Simulation summary

formula & case & method & remark & Arrhenius activation energy of the reaction from the adsorbed state (250 °C) [eV] & log10 of the prefactor of the reaction from the adsorbed state in s⁻¹ (250 °C) & log10 of the rate constant of the reaction from the adsorbed state in s⁻¹ (250 °C) & log10 of the reverse rate constant in s⁻¹ (250 °C) & log10 of the reaction probability per collision (250 °C) \\
\hline
non-crystalline HfO2 with 6.7 surface OH groups per square nanometer & reaction O-H* + Ru(acac)3 → O-Ru(acac)2* + Hacac (Ru(acac)3 = tris(acetylacetonato)ruthenium), 10 Pa gas pressure, 2.39 nm² cell & transition-state theory on r2SCAN+rVV10 & this method missed its lab check on sticking probabilities; one patch of a glass that a learned potential made & 1.30 & 12.8 & 0.3 & 7.2 & -6.6 \\